Calculated properties

Within LDA, a (1 0 0) slab of tetragonal TaSiAs (space group P4/nmm, No. 129) (10.4 Å thin film) is found to have a vacuum work function of 4.71 eV.
Within WC, a (0 1 0) slab of monoclinic Ti3NbCN3 (space group Cm, No. 8) (6.0 Å thin film) is found to have a vacuum work function of 3.32 eV.
When CoSi (P213) is measured, the work function is 4.87 eV (polycrystal). The (001) surface of B20 CoSi (space group P213) (8.8 Å film) was studied in r2SCAN, where its vacuum work function equals 4.55 eV.
A (10-10) slab of α-NaFeO2-type KBiS2 (3.6 Å thin film) was studied in PBE, where its vacuum work function equals 3.94 eV.
As measured, Ni (phase not stated) has a work function of 5.15 eV (thermionic). A (10-10) slab of hexagonal close-packed Ni (17.2 Å thin film) was studied in LDA, where its vacuum work function equals 5.32 eV.
Within PBEsol, a (0 1 0) slab of monoclinic Na2CoGaO4 (space group C2/m, No. 12) (4.4 Å thin film) is found to have a vacuum work function of 3.35 eV.
Within r2SCAN, a (100)-cut slab of Ni2GeSi (~9 Å thick, outermost Ge replaced by Pd) is found to have a vacuum work function of 4.81 eV.
Within PBE, a sheet of VSnSe4 (space group P2/m) (2 layers) is found to have a vacuum work function of 5.48 eV.
A sheet of ZrTiTe2Se2 was studied in HSE03 (remark: doubtful: the step to a band edge, which was taken from another method's bands, may not hold here), where its vacuum work function equals 4.95 eV.
Within LDA, a (10-11) slab of trigonal LaAl2Pb2 (space group P-3m1, No. 164) (3.6 Å thin film) is found to have a vacuum work function of 4.12 eV.
A (1 0 0) slab of MnP-type NiGe (7.9 Å thin film) was studied in WC, where its vacuum work function equals 4.55 eV.
A two-dimensional (2D) nanosheet of trigonal FeI2 (space group P-3m1, No. 164) (2 monolayers) was studied in LDA (remark: not the ground state), where its vacuum work function equals 5.03 eV.
Within LDA, a two-dimensional (2D) nanosheet of trigonal TiS2 (space group P-3m1, No. 164) (3 monolayers) is found to have a vacuum work function of 6.10 eV.
Within PBEsol, a (1 0 0) slab of tetragonal CaNiZnP2 (space group I-4m2, No. 119) (7.7 Å thin film) is found to have a vacuum work function of 3.69 eV.
A sheet of NbWS4 (space group Cm) (1 layer) was studied in RPBE, where its vacuum work function equals 5.83 eV.
A two-dimensional (2D) nanosheet of trigonal TiSTe (space group P3m1, No. 156) (3 monolayers) was studied in PBE (remark: doubtful), where its vacuum work function equals 5.32 eV.
Within rSCAN, a (001)-cut slab of FeCo3 (~8 Å thick ({111} of the parent cubic lattice), outermost Fe replaced by Cu) is found to have a vacuum work function of 4.99 eV.
A (0 0 1) slab of cubic MnS2 (space group Pa-3, No. 205) (5.5 Å thin film) was studied in LDA (remark: doubtful), where its vacuum work function equals 4.55 eV.
A (1 0 0) slab of orthorhombic Sc3CoC4 (space group Immm, No. 71) (6.8 Å thin film) was studied in LDA, where its vacuum work function equals 3.67 eV.
Within r2SCAN+D3(BJ)-ATM, a (010) film of SnSiO4 (about 10 Å thick ({110} on the underlying tetragonal axes), with S for the outermost O) is found to have a vacuum work function of 5.63 eV.
A (1 1 0) slab of tetragonal Fe2CoPd (space group P4/mmm, No. 123) (5.7 Å thin film) was studied in PBEsol, where its vacuum work function equals 4.86 eV.
A (11-20)-cut slab of LuLa (~11 Å thick, outermost La replaced by Sc) was studied in PBEsol, where its vacuum work function equals 3.27 eV.
A (1 0 1) slab of tetragonal PdNi2 (space group I4/mmm, No. 139) (10.3 Å thin film) was studied in PBE, where its vacuum work function equals 4.66 eV.
The (11-20) surface of NiAgAl2 (space group R3m) (5.7 Å film) was studied in PBE, where its vacuum work function equals 4.33 eV.
A (11-20) slab of trigonal W2CO (space group P3m1, No. 156) (4.4 Å thin film) was studied in r2SCAN, where its vacuum work function equals 3.46 eV.
The (100) surface of Ta2AsP (space group Imm2) (6.8 Å film) was studied in PBE, where its vacuum work function equals 4.79 eV.
When WC (P-6m2) is measured, the work function is 3.6 eV (Richardson value, A = 2.7 A/cm2K2, thermionic emission). Within PBE, a (11-20) slab of hexagonal WC (space group P-6m2, No. 187) (7.3 Å thin film) is found to have a vacuum work function of 4.65 eV.
A (1 1 0) slab of B2 FeRh (space group Pm-3m, No. 221) (4.2 Å thin film) was studied in PBEsol, where its vacuum work function equals 4.85 eV.
Measurements on TiSi2 (Fddd) find a work function of 4 eV. The (001) surface of C54 TiSi2 (space group Fddd) (8.5 Å film) was studied in PW91, where its vacuum work function equals 3.73 eV.
Within PBE+D3(BJ), a sheet of MoAsI (space group R3m) (3 layers) (remark: doubtful) is found to have a vacuum work function of 5.31 eV.
Within PBE, the (001) surface of AuCuIn (space group Cmcm) (4.5 Å film) is found to have a vacuum work function of 4.41 eV.
Within PBEsol, a (001) film of Co2Pd (about 12 Å thick ({110} on the underlying cubic axes)) is found to have a vacuum work function of 4.34 eV.